formula	case	method	remark	core-level N 1s binding energy (from the vacuum level of the adsorbate-free surface, calibrated to one measured line) [eV]
surface-hydroxylated m-ZrO2(-111) (4.5 OH_br/nm²)	N atom (in C4H12N2Zr; bonded to 2 C and Zr, and to Zr of the surface) of the adsorbed product of the step O-H* + O-Zr(NMe2)3* → (O)2Zr(NMe2)2* + HNMe2 (earlier: Zr(NMe2)4 binds at O-H and loses NMe2 as HNMe2), adsorption density 0.75 nm⁻²	r²SCAN ΔSCF on r²SCAN+rVV10 geometries	its lab check passed, but had no case like this; the product may have lower forms	402.52